DFT results

* Na2Si2O5 glass, reaction Na-O + H2 → Na-H + H-O of one molecule with one Na-O bond, at one 2.41 Å bond picked for a low transition state, with the attacked Na bonded to 4 O, and the leaving O to 1 Si and 4 Na at angles of 76°, 89°, 112° and 137° to the bond, in the product: r2SCAN+rVV10 (remark: a learned potential made the glass; other bonds change too) interatomic distance from the attacked Na center to the leaving-group O 3.20 Å, distance of the molecule's attacking hydrogen atom from the attacked sodium atom 2.12 Å, distance between the attacking H of the molecule and the transferred H 3.64 Å, internuclear distance r from the migrating H to the leaving-group O 0.97 Å